Within DFT-PBE, the (11-20) surface of PdAuSn2 (space group P-3m1) (8.3 Å film) (remark: doubtful: it includes the strain energy of another functional's geometry) is found to have a surface energy per unit area of 0.88 J/m².

A neutral As-on-P antisite in InGa2PAs2 (space group Imm2) (30-atom cell) was studied in DFT-PBEsol, where its average displacement of first-nearest-neighbor atoms away from the defect site equals 0.068 Å and its greatest distance moved by any host atom equals 0.071 Å.

Cd4Te3Se (space group P-43m) was studied in revPBE+D3(BJ), where its bulk modulus equals 45 GPa.

Within HSE06@PBE, zincblende GaP (110) (7.7 Å thin film) is found to have a calculated electronic band gap of 1.87 eV. Experiment gives bulk GaP (zinc blende, F-43m) a band gap of 2.26 eV (indirect).

Within DFT-PBE, fct CoPt (110) (7.5 Å thin film) is found to have a work function φ of 4.91 eV.

Within DFT-PBE, B20 RuSi is found to have a cell volume per atom of 13.3 Å³/atom.

Within DFT-r2SCAN, ordered AlP0.5Sb0.5 (11-20) (space group #160) (12.4 Å thin film) is found to have a surface energy per unit area of 0.63 J/m².

The (001) face of cadmium chloride (CdCl2) (space group #58) (5.8 Å thin film) was studied in DFT (LDA), where its ionization potential equals 7.51 eV.